InAl5N6 (space group P3m1) by PBEsol -> calculated widest gap near the Fermi level 1.433 eV, calculated gap between filled and empty levels 1.433 eV
ordered Si0.75Ge0.25 (space group P3m1) by HSE06 -> calculated band gap 1.13 eV
Sn2SSe2Te (space group P3m1), neutral S vacancy, 24-atom cell by revPBE+D3(BJ) -> density of states within about 0.4 eV of the Fermi level 0.233 states/eV per atom
CdZn3S2Se2 (space group P3m1), neutral Se vacancy (next to 3 Cd and 1 Zn), 32-atom cell by PBEsol -> calculated widest gap near the Fermi level 1.452 eV, calculated gap between filled and empty levels 1.452 eV
BiSbS3 (space group Cm), freestanding sheet, 1-layer-thick film by PBE+D3(BJ) -> ionization potential 6.21 eV
YSc2In2N5 (110) surface (space group C2/m), film 9.4 angstroms in thickness by r²SCAN (remark: doubtful: it includes the strain energy of another functional's geometry) -> surface energy 2.11 J/m2
MnSe (space group Fm-3m), (001) surface, 10.5 Å film by PBEsol (remark: not the ground state) -> surface energy 0.40 J/m2
Ga2AlN3 (space group P3m1), C at the N position (next to 4 Ga), biaxial ε∥ = +4.5% in (0001) ({111} in cubic indices), 1/12 substitution by optB88-vdW (remark: doubtful: it includes the strain energy of another functional's geometry) -> substitution energy 3.68 eV
ordered In0.75Ga0.25Te0.25Se0.75 (space group P3m1), neutral Se vacancy (site 3 of 3), 32 atoms per supercell by HSE06@PBE -> calculated widest gap near the Fermi level 0.690 eV, calculated gap between filled and empty levels 0.690 eV
manganese phosphorus triselenide, freestanding sheet by PBE -> magnetic moment 0.90 μB/atom
cubic antiperovskite Ba3NAs, Te at the As position, x_Te = 25% by r²SCAN (remark: doubtful) -> calculated gap between filled and empty levels 0.000 eV
orthorhombic CoTe2 (space group Pnnm), Cu substituting for Co, 1 in 8 by PBE -> substitution energy 0.53 eV
InGaAl10As12 (space group Amm2) by r²SCAN -> density 4.022 g/cm³, mean distance to the nearest neighbour 2.460 Å, lattice constant a 12.12 Å, lattice constant b 8.084 Å, lattice constant c 11.40 Å, mean distance from Ga to its 4 nearest neighbours 2.463 Å
LiMg2Ga (space group Fm-3m), Ag at the Li position, 1 out of 8 by PET-OMat-S (machine-learned potential) -> substitution energy 0.18 eV
Re2CrMoO12, freestanding sheet by PBE (remark: doubtful) -> work function 6.89 eV
RuAuGe2 (100) surface (space group Pmn21), film 7.3 angstroms in thickness by PW91 (remark: doubtful: it includes the strain energy of another functional's geometry) -> surface energy 1.08 J/m2